First-principles data

Within r2SCAN+U, Co(SO₄)₂ [P1] is found to have an electron effective mass of 25.00 m0. Within r2SCAN, KTlZnF₄ [I4mm] is found to have an electron effective mass of 0.67 m0. Within r2SCAN+rVV10, C₉H₂₀Br₅N [I4̄] is found to have an electron effective mass of 0.96 m0. Within r2SCAN+rVV10, Cs3Ca2MgCl9 [P-3m1] is found to have an electron effective mass of 0.92 m0. Within r2SCAN+U, Na₃Mn₂PuO₆ [C2/m] is found to have an electron effective mass of 46.00 m0. Within r2SCAN+rVV10, Na₂ScSbSe₄ [P2/m] is found to have an electron effective mass of 0.83 m0. scolecite (CaAl₂Si₃O₁₀·3H₂O) was studied in r2SCAN, where its electron effective mass equals 0.52 m0. Li₆Nd(BO₃)₃ [P2₁/c] was studied in r2SCAN, where its electron effective mass equals 0.73 m0.